| Compound | Symmetry | Theory | Electronic dielectric constant supplied to AMSET |
|---|---|---|---|
| tetragonal lithium indium oxide | - | perturbation theory (r2SCAN) | 4.0 |
| BaTe3O7 | P21/c | perturbation theory (r2SCAN) | 4.1 |